When Cd3Sn2PbAs3Sb3 (space group Cm) is calculated with LDA, the density of states within about 0.4 eV of the Fermi level is 0.141 states/eV per atom and the energy of mixing from CdSnAsSb and CdPbAsSb in the R3m structure is -0.658 meV/atom.
We ran r²SCAN on tetragonal InSbSn2 (space group I-42d) and found that its volume is 36 Å³ per atom.